{"compound": "BiPaTe₄", "space_group": "No. 10", "method": "r²SCAN+rVV10", "electron mass (along a) [m_e]": 2.4, "electron mass (along b) [m_e]": 3.9, "electron mass (normal to the ab plane) [m_e]": 42}
{"compound": "TaWCo₆", "space_group": "No. 187", "method": "r2SCAN meta-GGA", "largest spin moment within a sphere [μB]": 1.18}
{"compound": "C₂₁H₁₇NO", "space_group": "No. 4", "method": "r²SCAN+rVV10 shifted to the HSE06 gap", "refractive index at 589 nm (at 24° from a)": 1.77, "refractive index at 589 nm (along b)": 1.93, "refractive index at 589 nm (at 23° from c)": 2.11}
{"compound": "RbLiThSe₃", "space_group": "No. 63", "method": "r²SCAN+rVV10", "mean electron mass [electron masses]": 0.89}